Formula  Theory  Remark  Result
CH2CNCH2 adsorbed on the Ni/Si-terminated NiSi(111) surface  rev-vdW-DF2  the surface itself rearranges  closest C(ads)–Si(surf) contact 1.96 Å; closest C(ads)–Ni(surf) contact 1.95 Å; closest N(ads)–Si(surf) contact 1.83 Å; r_max(C–H), adsorbate-internal bonds 1.10 Å; internal C-C bond length of the adsorbate 1.46 Å; r_max(C–N), adsorbate-internal bonds 1.47 Å
CH3CHCHC* on Si-terminated C54-TiSi2(111)  rev-vdW-DF2  -  closest C(ads)–Si(surf) contact 1.84 Å; closest C(ads)–Ti(surf) contact 2.23 Å; d_max(C-C) within the adsorbate 1.50 Å; carbon–hydrogen bond length in the adsorbate 1.10 Å